## FeSi-type RuSi, interstitial W atom
r2SCAN with HSE06 band edges results
remark: an unsure finite-size correction; a lower state may be missing; spin-orbit coupling matters here, and is left out; less sure for a partly filled d or f shell; a level near a band edge may be too shallow; a charge may not be stable; this method missed its lab check
(4+/2+) defect level above the top of the valence band: 0.03 eV
(4+/2+) defect level below the bottom of the conduction band: 0.71 eV

## pristine ruthenium (0001) substrate, surface Ru atom (bonded to 9 Ru, and to Ga of the adsorbate; level with the adsorbate-free surface's top heavy atom; one of 3 alike) beside the adsorbed product of the step GaMe3 → GaMe2* + Me*, coverage 0.99 per nm²
PBEsol ΔSCF on r2SCAN+rVV10 geometries results
remark: its lab check passed, but had no case like this; the product may have lower forms
BE(Ru 3d5/2) relative to the Fermi edge with single-line experimental calibration: 279.69 eV
Ru 3d5/2 chemical shift referenced to the substrate's own Ru 3d5/2 line: -0.31 eV

## monoclinic HfO2, Cr dopant on a Hf site, charge -1, spin 3/2, about C1 symmetry, nucleus: O with 3 Hf at 2.07 to 2.12 Å, 2.75 Å from the atom with the most spin
r2SCAN on HSE06 geometries results
remark: in a test radical the isotropic part was over 25% off the all-electron value
¹⁷O isotropic hyperfine coupling constant: -3.76 MHz
anisotropic ¹⁷O hyperfine coupling constant b (A∥ = a + 2b): -1.15 MHz

## amorphous InGaZnO4 (cooled at 270 K/ps), O atom (bonded to 2 In and 1 Ga; 3.30 Å from the defect) at interstitial H (charge +1; as a hydroxyl; nearest metals Zn at 2.4 Å, Zn at 2.5 Å, Ga at 2.6 Å, In at 2.8 Å and Zn at 2.8 Å)
HSE06 on r2SCAN geometries results
remark: such values missed their lab check; a learned potential made the glass; includes a lasting rearrangement of the glass
NQCC C_Q for ¹⁷O: 5.18 MHz

## SiO2/Si(110) stack, Si atom (bonded to 3 O at 1.62 to 1.64 Å and 1 Si at 2.41 Å; 1.2 Å from the defect's centre; 2.6 Å into the amorphous SiO2 from the interface) at an O vacancy (charge 0; 3.4 Å into the amorphous SiO2 from the interface) in a stack
PBEsol ΔSCF on HSE06 geometries results
remark: atoms' shifts narrowly missed their lab check; one small model of the interface; the frozen core made Si's shifts 12% too large in test molecules; includes this model's interface dipole
binding-energy shift of the Si 2p photoemission line from its mean position in the defect-free Si interior: 2.84 eV
initial-state contribution to the Si 2p core-level shift relative to the mean line position inside the defect-free Si: 1.21 eV
Si 2p XPS shift, screening part (ref. average peak position inside defect-free silicon): 1.63 eV

## NTa (P-6m2, No. 187), neutral N vacancy, removed N referred to the pure element
RPBE on rescaled r2SCAN geometries results
remark: not checked against measurements
energy of formation: 4.19 eV

## polar orthorhombic (Pca21) HfO2 with Si on 6.25% of the cation sites, clamped to the polar phase's (001) plane at -1% biaxial strain, in its own lowest orientation, one quasi-random Hf30Si2O64 cell
r2SCAN+rVV10 results
V per cation: 32.50 Å³
σ∥ (mean in-plane stress, tensile positive): -4.2 GPa

## aqueous-phase reaction of HF2⁻ with Si(OH)F2-SiH3 (Si cluster model) that breaks the Si-Si bond, 3 further explicit waters, etchant at 1 mol/L, associative path
r2SCAN-D4/SMD//B3LYP-D4 results
remark: this method missed its lab check
overall free-energy barrier ΔG‡ (25 °C, largest climb from the reactants or any earlier minimum): 56.9 kJ/mol
base-10 logarithm of the per-bond Eyring rate in s⁻¹ at 25 °C and an etchant concentration of 1 mol L⁻¹: 2.8

## α-cristobalite SiO2(101) with 4.9 single silanols per nm², O atom (in C5MoO5; bonded to C; accepting an H bond from O; one of 4 alike) of the adsorbed product of the step Mo(CO)6 → Mo(CO)5* + CO, coverage 0.61 per nm²
r2SCAN+rVV10 results
remark: the product may have lower forms
length of the O–C bond: 1.15 Å
hydrogen-bond distance to the H of the donor O–H group: 1.93 Å
height along the surface normal, measured from the adsorbate-free slab's topmost heavy atom: 1.5 Å

## clean amorphous Al2O3, reaction Ru(EtCp)2 → Ru(EtCp)* + EtCp* (Ru(EtCp)2 = bis(ethylcyclopentadienyl)ruthenium), 1.11 nm² cell
ωB97M-V//r2SCAN+rVV10 results
remark: not checked against measurements; one patch of a glass that a learned potential made
E(adsorbed products) − E(separated reactants): 0.23 eV

## SiBrCl3 adsorbed on Si-terminated C49-TiSi2(021) (axes a < c < b)
rev-vdW-DF2 results
remark: this method missed its lab check
Ead (negative = bound): -0.38 eV
formation energy relative to HCl(g), SiH4(g), HBr(g) and H2(g): -3.49 eV

## F_Ti defect 0.2 Å beneath the Si/Ti-terminated (0001) surface of Ti5Si3, F relaxes off the site
RPBE on rescaled rev-vdW-DF2 geometries results
remark: the same calculation in rev-vdW-DF2 missed its lab check on pure metals
ΔE for host + HF(g) → host with F replacing one Ti + ½ H2(g) + Ti(s): -0.27 eV
segregation energy E_seg with respect to the same type of site at a depth of 5.1 Å (negative if this site is favoured): -2.22 eV

## *MoCl5 + *Si → *MoCl4 + *SiCl on Mo(110)
rev-vdW-DF2 results
remark: this method puts whole depositions too far uphill
reaction energy with each species adsorbed separately: -0.49 eV

## cubic Laves phase LaOs2, r2SCAN structure
LAK results
ρ₀λ figure of merit in the constant-mean-free-path approximation: 10.6 ×10⁻¹⁶ Ω m²

## interstitial hydrogen close to the interface between pseudomorphic Al0.25Ga0.75N and GaN(0001), 2.5 Å into the Al0.25Ga0.75N from interface 1, the Ga face, (0001), of GaN against Al0.25Ga0.75N, bonded to 1 N at charge +1, bonded to 3 Ga at charge -1
HSE results
remark: one site in one model; this method missed its lab check
Fermi contact coupling of 1H at the atom carrying the most spin, charge state 0: 1183.2 MHz

## cubic BN, interstitial H atom, charge +1
r²SCAN results
average net Bader charge of 2 nitrogen atoms at a distance of 2.7 Å from the defect centre: -2.19 e
q_Bader(B) for one atom 2.7 Å from the defect center: 2.20 e
q_Bader(B) for one atom 3.2 Å from the defect center: 2.19 e

## bare Cu(111), inhibitor layer of imidazole (bound by imidazole → C3H3N2* + ½ H2), 1.48 nm² cell
r2SCAN+rVV10 results
remark: this method missed its lab check on layers' densities and losses
differential adsorption reaction energy per molecule, 0 → 0.7 molecules/nm² (negative = exothermic): -0.74 eV
differential adsorption reaction energy per molecule, 0.7 → 1.3 molecules/nm² (negative = exothermic): -0.69 eV
differential adsorption reaction energy per molecule, 1.3 → 2 molecules/nm² (negative = exothermic): -0.75 eV
differential adsorption reaction energy per molecule, 2 → 2.7 molecules/nm² (negative = exothermic): -0.54 eV
differential adsorption reaction energy per molecule, 2.7 → 3.4 molecules/nm² (negative = exothermic): -0.59 eV
differential adsorption reaction energy per molecule, 3.4 → 4 molecules/nm² (negative = exothermic): -0.58 eV

## B2 AgCd, r2SCAN structure
HSE06 + Boltzmann transport with a constant relaxation time results
remark: the same calculation in r2SCAN missed its lab check on Hall coefficients for a constant mean free path; the lattice has imaginary phonons at 295 K in one or more functionals; the mean Hall coefficient's sign depends on the scattering that is assumed
ordinary RH at 295 K (low-field limit, negative if electron-like): -0.045 ×10⁻¹⁰ m³/C

## perovskite compound PrScO3, stress-free, space group Pnma
GGA-PBEsol results
remark: not checked against measurements
ω_min of the optical phonons at Γ (20-atom cell, nonanalytic term excluded): 91 1/cm
Gamma-point frequency of the top optical branch (20-atom cell, nonanalytic term omitted): 661 1/cm

## N4Si3, N recoil, β-Si3N4 structure, off the threefold axes, bonded to 3 Si, 182-atom cell at 0 K, kicked along [-0.5 1 -0.5 -0.02], 62° from pointing at a bonded neighbour, on a line that passes 0.0 Å from the N atom 4.8 Å ahead, one trajectory after a recoil of 29.7 eV
r2SCAN molecular dynamics results
potential energy increase ΔU with respect to the ideal lattice after 2.78 fs: 3.31 eV
potential energy increase ΔU with respect to the ideal lattice after 3.91 fs: 5.33 eV
potential energy increase ΔU with respect to the ideal lattice after 5.08 fs: 7.29 eV
potential energy increase ΔU with respect to the ideal lattice after 8.23 fs: 12.72 eV
potential energy increase ΔU with respect to the ideal lattice after 11.88 fs: 16.93 eV
potential energy increase ΔU with respect to the ideal lattice after 17.47 fs: 16.08 eV

## restructured bare (010)-oriented beta-Ga2O3 surface after exchanging 10.2 × 10¹⁴ O atoms/cm² for 2 F apiece, reaction O(surface) + 2 HF(g) → 2 F(surface) + H2O(g), 1.37 nm² cell
RPA@PBEsol//r2SCAN+rVV10 results
remark: not checked against measurements; a rebuilt layer, which a real surface needn't reach
average reaction energy from zero to this coverage: -1.45 eV

## wurtzite GaN (P63mc, No. 186), defect pair of an O dopant on a N site and a Li dopant on a Ga site, in its lowest form at each charge
HSEsol results
remark: not checked against measurements
(1+/0) defect level above the top of the valence band: 0.13 eV
pressure coefficient of the (+1/0) transition level relative to the valence band maximum: -8 meV/GPa
pressure coefficient of the depth of the (+1/0) charge transition level below the conduction band edge: 44 meV/GPa

## regular network Al-O bond near the interface of a-Al2O3 with an a-ZrO2 overlayer, 1.0 Å into the amorphous Al2O3 from interface 1, total charge 0, reaction: among the atoms of Al-O + HF, a step that breaks Zr-F, Zr-F, O-Al, O-H and Al-O and forms O-H, Al-F and Al-F
r2SCAN+rVV10 results
remark: one path at one site in one model; a more direct path may be much lower; an end point may not be fully relaxed; not checked against measurements
transition-state energy relative to the isolated neutral site and gas-phase HF: 0.91 eV

## reaction 5 Al(CH3CH(CH2)CH3)3(g) + TiCpCl3(g) → Al3Ti(s) + AlCp(g) + AlCl3(g) + 15 CH3C(CH2)CH3(g) + 15/2 H2(g)
CCSD(T) with measured sublimation enthalpies and rev-vdW-DF2's formation energy of the solid results
reaction enthalpy at 298 K: 10.03 eV

## polar orthorhombic HfO2 (space group 29) with a cation-site Ce fraction of 6.25%, clamped to the polar phase's (001) plane at -1% biaxial strain, in its own lowest orientation, one quasi-random Hf30Ce2O64 cell
HSE06 on r2SCAN+rVV10 geometries results
remark: not checked against measurements
ΔE_HOMO relative to the polar Pca2_1 film, aligned at the anions: 0.00 eV
ΔEC relative to the polar Pca21 film (aligned at the anions): 0.00 eV

## vacancy-compensated Y-doped Pca2₁ ZrO2, Y on 12.5% of cation sites and vacancies on 3.12% of O sites, (111) film at 0% biaxial strain, one quasi-random Zr28Y4O62 cell
r2SCAN+rVV10 results
remark: not checked against measurements; a more distorted form of the stress-free polar phase is lower
εr^S (static, mean): 25.9
clamped out-of-plane dielectric constant of the film (static): 24.9
mean electronic dielectric constant: 4.85
εa at fixed strain (static, long axis): 20.7
clamped static relative permittivity along b: 25.5
static dielectric tensor component ε33 at fixed strain, with 3 along the polar axis c: 31.6

## NiSi (Pnma), Cu on Si's site
PBEsol on r2SCAN geometries results
remark: not checked against measurements
Cu impurity formation energy, referenced to bulk Cu and bulk Si: 1.28 eV

## ZrAl (Cmcm), 0.2 at.% excess Zr
RPBE + dilute-defect thermodynamics results
remark: the same calculation in r2SCAN missed its lab check on diffusion in compounds
effective diffusion activation energy, Al vacancy mechanism, c direction, 300 °C, including vacancy formation and migration: 2.34 eV
effective diffusion activation energy, Zr vacancy mechanism, c direction, 300 °C, including vacancy formation and migration: 4.79 eV
Arrhenius activation energy of Dc for the Al antisite-vacancy pair at 300 °C, including defect formation and migration: 6.94 eV
Arrhenius activation energy of Dc for the Zr antisite-vacancy pair at 300 °C, including defect formation and migration: 1.89 eV
effective diffusion activation energy, interstitial Al, c direction, 300 °C, including formation and migration contributions: 4.36 eV
effective diffusion activation energy, interstitial Zr, c direction, 300 °C, including formation and migration contributions: 3.63 eV

## free-standing ZrO2 slab (parent phase: polar orthorhombic Pca21, orientation: (100), cation layers: 6), polar axis c, 1×2 cell, bare, doped with 1 Ge for Zr per 51 Å² cell, dopants in the second cation layer
r2SCAN on r2SCAN+rVV10 geometries results
remark: not checked against measurements; includes the doped film's leaving its phase
ΔE_sol(Ge) (rutile GeO2 in, monoclinic ZrO2 out): -0.208 eV per Ge
doping-induced change in the vacuum level difference (dopant-side surface minus opposite surface): -0.05 eV

## BaSb2 (P21/m, No. 11), r2SCAN structure, axes b < a < c
PBEsol + Boltzmann transport with a constant relaxation time results
remark: the same calculation in r2SCAN missed its lab check on Hall coefficients for a constant mean free path; without dispersion, so weakly bound layers or chains may lie too far apart
orientationally averaged weak-field ordinary Hall coefficient at 295 K: -48.2 ×10⁻¹⁰ m³/C

## pair of neutral Fe and Mo atoms in vacuum, lowest electronic state found, relative to the separate atoms
scalar-relativistic CCSD(T) results
remark: not checked against measurements; less sure, as one determinant describes the pair poorly
potential energy of interaction with the atoms 1 Å apart: 97.40 eV
potential energy of interaction with the atoms 1.1 Å apart: 56.84 eV
potential energy of interaction with the atoms 1.3 Å apart: 17.63 eV
potential energy of interaction with the atoms 1.4 Å apart: 9.063 eV
potential energy of interaction with the atoms 1.5 Å apart: 4.370 eV
potential energy of interaction with the atoms 1.6 Å apart: 1.813 eV

## C (Fd-3m), Zn on C's site, in its lowest form at each charge
DD-r2SCAN results
(1-/2-) defect level above the top of the valence band: 3.17 eV
pressure coefficient of the (-1/-2) transition level relative to the valence band maximum: 2 meV/GPa
pressure coefficient of the depth of the (-1/-2) charge transition level below the conduction band edge: 3 meV/GPa